First-principles data

CaLa2Y (space group R-3m)
functional: DFT (r2SCAN)
ωp: 1.92 eV
RMS Fermi velocity: 2.30 ×10⁵ m/s
ρ0λ product: 33.0 ×10⁻¹⁶ Ω m²
ωp,min: 1.88 eV
Drude plasma energy (maximum over directions): 2.01 eV
product of bulk resistivity and mean free path (ρ0λ) along the optimal axis: 32.1 ×10⁻¹⁶ Ω m²